Calculated properties

According to rev-vdW-DF2, solid-state La(iPr-guan)3 (molecular crystal, space group C2/c, Z = 4 in the primitive cell, hypothetical structure based on the Nd analogue) (remark: this method missed its lab check on differences between like compounds; this functional's sublimation energies depend on the pseudopotentials) has a sublimation energy at 0 K without ZPE of 154.5 kJ mol⁻¹, an approximate solid-to-gas enthalpy change at 298 K (static energy change − 2RT) of 149.5 kJ mol⁻¹, a static sublimation energy without molecular relaxation of 166.5 kJ mol⁻¹ and a molecular relaxation energy (gas-phase minimum minus isolated molecule at its crystal geometry) of -12.0 kJ mol⁻¹.
According to rev-vdW-DF2, the sublimation Mg2(C9H21Si2)4(s) → Mg2(C9H21Si2)4(g) (C9H21Si2 has SMILES C[Si](C)(C)C=C[CH-][Si](C)(C)C) (crystalline molecular solid of P21 symmetry, 2 formula units per primitive unit cell) (remark: this method missed its lab check on differences between like compounds; this functional's sublimation energies depend on the pseudopotentials) has a sublimation energy at 0 K without ZPE of 206.7 kJ mol⁻¹, an approximate solid-to-gas enthalpy change at 298 K (static energy change − 2RT) of 201.7 kJ mol⁻¹, a static sublimation energy without molecular relaxation of 224.4 kJ mol⁻¹ and a molecular relaxation energy (gas-phase minimum minus isolated molecule at its crystal geometry) of -17.7 kJ mol⁻¹.
According to r²SCAN-D4//rev-vdW-DF2, the sublimation Al2(C5H10N)2(Me)4(s) → Al2(C5H10N)2(Me)4(g) (C5H10N has SMILES [NH-]C1CCCC1) (molecular crystal, space group P41212, 4 formula units per primitive cell) (remark: the same calculation in rev-vdW-DF2 missed its lab check on differences between like compounds) has a sublimation energy at 0 K without ZPE of 111.2 kJ mol⁻¹, a latent heat of sublimation at 298 K of 108.2 kJ mol⁻¹ and a D4 vdW part of the vibrationless sublimation energy of 74.0 kJ mol⁻¹.
According to r²SCAN-D4//rev-vdW-DF2, the sublimation 1/2 Ga2(C4H11OSi)2(CH2SiMe3)4(s) → GaC12H33OSi3(g) (C4H11OSi has SMILES C[Si](C)(C)C[O-], CH2SiMe3 has SMILES C[Si](C)(C)[CH2-]) (molecular crystal, sp. gr. P-1, Z(primitive) = 2) (remark: the same calculation in rev-vdW-DF2 missed its lab check on differences between like compounds) has a sublimation energy at 0 K without ZPE of 169.3 kJ mol⁻¹ and a latent heat of sublimation at 298 K of 164.2 kJ mol⁻¹.
At the r²SCAN-D4//rev-vdW-DF2 level, solid Hg(S2CNMe2)2 (molecular crystal, sp. gr. C2/c, Z(primitive) = 2) (remark: the same calculation in rev-vdW-DF2 missed its lab check on differences between like compounds; the molecule's bonding changes as it leaves the crystal) shows a sublimation energy at 0 K without ZPE of 153.3 kJ mol⁻¹, a latent heat of sublimation at 298 K of 149.2 kJ mol⁻¹ and a D4 vdW part of the vibrationless sublimation energy of 76.2 kJ mol⁻¹.
At the PBE0-D4//rev-vdW-DF2 level, solid-state Lu(iPr-guan)3 (molecular crystal, space group P-1, Z = 2 in the primitive cell, hypothetical structure based on the Er analogue) (remark: the same calculation in rev-vdW-DF2 missed its lab check on differences between like compounds) shows a sublimation energy at 0 K without ZPE of 118.5 kJ mol⁻¹, a latent heat of sublimation at 298 K of 115.0 kJ mol⁻¹ and a D4 vdW part of the vibrationless sublimation energy of 152.3 kJ mol⁻¹.
At the rev-vdW-DF2 level, solid Hf(C12H24N3)2Cl2 (C12H24N3 has SMILES CC(C)N=C([N-]C(C)C)N1CCCCC1) (molecular crystal, space group P-1, Z = 2 in the primitive cell, hypothetical structure based on the Ti analogue) (remark: this method missed its lab check on differences between like compounds; this functional's sublimation energies depend on the pseudopotentials) shows a sublimation energy at 0 K without ZPE of 180.0 kJ mol⁻¹, an approximate solid-to-gas enthalpy change at 298 K (static energy change − 2RT) of 175.0 kJ mol⁻¹, a static sublimation energy without molecular relaxation of 193.2 kJ mol⁻¹ and a molecular relaxation energy (gas-phase minimum minus isolated molecule at its crystal geometry) of -13.2 kJ mol⁻¹.
At the r²SCAN+rVV10//rev-vdW-DF2 level, solid Ti(C12H21Si)2 (C12H21Si has SMILES Cc1c(C)c([Si](C)(C)C)[c-](C)c1C) (molecular crystal, space group Cmce, 2 formula units per primitive cell) (remark: the same calculation in rev-vdW-DF2 missed its lab check on differences between like compounds) shows a sublimation energy at 0 K without ZPE of 125.4 kJ mol⁻¹ and an approximate solid-to-gas enthalpy change at 298 K (static energy change − 2RT) of 120.5 kJ mol⁻¹.
According to r²SCAN+rVV10//rev-vdW-DF2, solid Fe(C17H29)(C7H19Si2) (C17H29 has SMILES CC(C)(C)c1cc(C(C)(C)C)[c-](C(C)(C)C)c1, C7H19Si2 has SMILES C[Si](C)(C)[CH-][Si](C)(C)C) (molecular crystal, sp. gr. P21/c, Z(primitive) = 4) (remark: the same calculation in rev-vdW-DF2 missed its lab check on differences between like compounds) has a sublimation energy at 0 K without ZPE of 143.0 kJ mol⁻¹ and an approximate solid-to-gas enthalpy change at 298 K (static energy change − 2RT) of 138.1 kJ mol⁻¹.
According to r²SCAN+rVV10//rev-vdW-DF2, solid Pt(C12H27O4Si)(cod)(Me) (C12H27O4Si has SMILES CC(C)(C)O[Si]([O-])(OC(C)(C)C)OC(C)(C)C) (molecular crystal, sp. gr. P21/c, Z(primitive) = 4) (remark: the same calculation in rev-vdW-DF2 missed its lab check on differences between like compounds) has a sublimation energy at 0 K without ZPE of 141.8 kJ mol⁻¹ and an approximate solid-to-gas enthalpy change at 298 K (static energy change − 2RT) of 136.8 kJ mol⁻¹.
At the rev-vdW-DF2 level, the sublimation 1/2 Al2(C6H14NO)2(Me)4(s) → AlC8H20NO(g) (C6H14NO has SMILES CC(C)N([O-])C(C)C) (1 formula unit per primitive cell of the P-1 molecular crystal) (remark: this method missed its lab check on differences between like compounds; this functional's sublimation energies depend on the pseudopotentials) shows a sublimation energy at 0 K without ZPE of 146.8 kJ mol⁻¹ and a latent heat of sublimation at 298 K of 141.8 kJ mol⁻¹.
At the r²SCAN+rVV10//rev-vdW-DF2 level, solid Hf(C6H6NO)2(OtBu)2 (C6H6NO has SMILES [O-]Cc1ccccn1) (molecular crystal, space group P21/c, Z = 8 in the primitive cell, hypothetical structure based on the Ti analogue) (remark: the same calculation in rev-vdW-DF2 missed its lab check on differences between like compounds) shows a sublimation energy at 0 K without ZPE of 163.5 kJ mol⁻¹ and an approximate solid-to-gas enthalpy change at 298 K (static energy change − 2RT) of 158.5 kJ mol⁻¹.
According to r²SCAN+rVV10//rev-vdW-DF2, solid W(C8H10O2)(CO)3 (C8H10O2 has SMILES COc1cccc(OC)c1) (molecular crystal, space group Pnma, Z = 8, hypothetical packing taken from the Cr analogue) (remark: the same calculation in rev-vdW-DF2 missed its lab check on differences between like compounds) has a sublimation energy at 0 K without ZPE of 145.3 kJ mol⁻¹ and an approximate solid-to-gas enthalpy change at 298 K (static energy change − 2RT) of 140.3 kJ mol⁻¹.
At the r²SCAN-D4//rev-vdW-DF2 level, solid W(C14H25N2)2O2 (C14H25N2 has SMILES CC(=NC1CCCCC1)[N-]C1CCCCC1) (molecular crystal, space group Pna21, 4 formula units per primitive cell, hypothetical packing copied from the Mo analogue) (remark: the same calculation in rev-vdW-DF2 missed its lab check on differences between like compounds) shows a sublimation energy at 0 K without ZPE of 163.3 kJ mol⁻¹, an approximate solid-to-gas enthalpy change at 298 K (static energy change − 2RT) of 158.3 kJ mol⁻¹ and a D4 vdW part of the vibrationless sublimation energy of 113.3 kJ mol⁻¹.
According to PBE0-D4//rev-vdW-DF2, solid Er(C9H15O2)3(bipy) (C9H15O2 has SMILES CC(C)C(=O)C=C([O-])C(C)C) (molecular crystal, sp. gr. P-1, Z(primitive) = 4) (remark: the same calculation in rev-vdW-DF2 missed its lab check on differences between like compounds) has a sublimation energy at 0 K without ZPE of 163.0 kJ mol⁻¹, an approximate solid-to-gas enthalpy change at 298 K (static energy change − 2RT) of 158.0 kJ mol⁻¹ and a D4 vdW part of the vibrationless sublimation energy of 199.1 kJ mol⁻¹.
At the r²SCAN+rVV10//rev-vdW-DF2 level, solid Hf(C5Me5)2H2 (P21212 molecular solid, Z(prim) = 8, packing assumed isostructural with the Zr analogue (hypothetical)) (remark: the same calculation in rev-vdW-DF2 missed its lab check on differences between like compounds) shows a sublimation energy at 0 K without ZPE of 126.9 kJ mol⁻¹ and an approximate solid-to-gas enthalpy change at 298 K (static energy change − 2RT) of 122.0 kJ mol⁻¹.